Computed values

La3AgAl3Ge2 (P31m) by DFT (PBEsol) → density of electronic states g(E) within roughly 0.4 eV on either side of the Fermi level 0.459 states/eV per atom
Ag11CuSn3Sb (Pmm2) by DFT-LDA → density of electronic states g(E) within roughly 0.4 eV on either side of the Fermi level 0.265 states/eV per atom
NbMo3Se6Te2 (P1) by r2SCAN+D3(BJ) → density of electronic states g(E) within roughly 0.4 eV on either side of the Fermi level 0.302 states/eV per atom
LaAg2O4 (I41/a), neutral O self-interstitial, 28-atom supercell by HSE06 hybrid DFT → density of electronic states g(E) within roughly 0.4 eV on either side of the Fermi level 0.247 states/eV per atom
Sc3CAs (Cmcm), substitutional La impurity at the Sc site (14-fold site), La doping level: 5.56% by AM05 → density of electronic states g(E) within roughly 0.4 eV on either side of the Fermi level 0.775 states/eV per atom
Pd6TeS5 (R32) by r2SCAN meta-GGA → density of electronic states g(E) within roughly 0.4 eV on either side of the Fermi level 0.561 states/eV per atom
rock-salt niobium carbide, substitutional W impurity at the Nb site, 1/16 substitution by r2SCAN meta-GGA → density of electronic states g(E) within roughly 0.4 eV on either side of the Fermi level 0.356 states/eV per atom
Ta2Al (I41/amd), neutral N interstitial, 24-atom supercell by BEEF-vdW → density of electronic states g(E) within roughly 0.4 eV on either side of the Fermi level 0.526 states/eV per atom